Substitutional germanium on the silicon site neighboring a carbon vacancy in 4H-SiC (4H, charge state +1, S = 1/2, hexagonal Si and quasi-cubic C sites, approximately Cs symmetry) was studied in PBEsol on HSE06 geometries, where its net spin magnetization summed over all C sites equals 0.32 electrons, its net spin magnetization summed over all Ge sites equals 0.14 electrons and its net spin magnetization summed over all Si sites equals 0.54 electrons.